Calculated properties

Q: What does HSE06 + transition-state theory with a kT/h prefactor give for a C dangling bond (backed by three Si) near the interface of SiO2 on the polar faces of 4H-SiC (0.8 Å into the 4H-SiC from interface 2, the C face, (000-1), of 4H-SiC against SiO2, total charge 0, reaction: C-H + HCl → C-Cl + H2) (remark: one path at one site in one model; the products have a lower arrangement; not checked against measurements)?
A: The log10 kr (s⁻¹, ZPE-corrected, T = 125 °C) is -5.4 and the log10 kr (s⁻¹, ZPE-corrected, T = 400 °C) is 2.3.